Calculated properties

Formula, Symmetry, Case, Theory, Remark, Result, expt.
BaSrZnAs2, Cmc21, "neutral As vacancy (8-fold site), 30-atom cell, from the pure elements", vdW-DF-C09, doubtful: it includes the strain energy of another functional's geometry, formation energy E_f 3.73 eV, -
LaPd₄Al₂, I4/mmm, -, PBEsol, -, incompressibility 137 GPa, -
Co₄Ag₄Cu₃Ru, Cm, -, HSE06, -, net magnetic moment μ 0.83 μB per atom, -
RuCo₂Ni₂Al₅, Amm2, -, PET-OMat-S (machine-learned potential), without LO-TO splitting, maximum zone-center phonon frequency (no LO-TO splitting) 401 1/cm, -
Ag₅Se, P6̄2m, "(101̄0) surface, 13.1-Å-thick slab", AM05, doubtful, DOS within ~0.2 eV of EF 0.308 states/eV per atom, -
Mg₅ZnGa₄, P4/mmm, "neutral Zn vacancy (V(Zn)), relative to the pure elements, supercell of 40 atoms", PBEsol, doubtful, formation energy E_f 0.25 eV, -
Ti₆ZnBi, Pm3̄, "In substitutional on Bi (In(Bi)), on 1 of 4 sublattice sites", r2SCAN, -, substitutional energy -0.12 eV, -
MnPdTe₄, -, "(010) surface slab, ~8 Å slab cut parallel to {11-20} of the hexagonal parent structure, with Ni occupying the outermost Mn sites", PBEsol, -, vacuum work function 4.78 eV, -
Nb5Se4, I4/m, "S substituting for Se, 1 in 12", SG4, -, DOS within ~0.4 eV of EF 0.541 states/eV per atom, -
Ca₃IrIn₃Ge₂, P6̄2m, "(101̄0) surface, 6.3-Å-thick slab", HSE06, -, DOS within ~0.2 eV of EF 0.573 states/eV per atom, -
Ga₂PAs, P2₁/m, "(010) surface, 9.8-Å-thick slab", PBEsol, -, surface formation energy 0.82 J/m2, -
y-Y₂Si₂O₇, -, "Ti substitutional on Y (Ti(Y)), on 1 of 8 sublattice sites", HSE06, -, a-axis lattice constant 5.016 Å; cell length b 8.002 Å; lattice parameter c 7.320 Å; avg. dopant–NN distance (7 neighbors) 2.270 Å; per-atom volume change ΔV/V0 -1.872 %, -
Sr₂Pt₄Zn₃In, P4̄m2, "neutral antisite In on the Sr sublattice (In(Sr)), 30-atom supercell", OFR2, -, DOS within ~0.4 eV of EF 0.351 states/eV per atom, -
MoIr, P4/mmm, "(110) surface, 5.8-Å-thick slab", r2SCAN+SOC, -, calculated energy band gap 0.00 eV, "bulk MoIr (Pmma): band gap = 0 eV (a metal, no gap)"
MoZn₃, Pm3̄m, -, PBEsol, -, DOS within ~0.2 eV of EF 0.252 states/eV per atom; ⟨vF⟩ 4.868 10⁵ m/s, -
ScAgTiS₄, Imma, -, PBEsol, -, formation enthalpy -1.30 eV per atom, -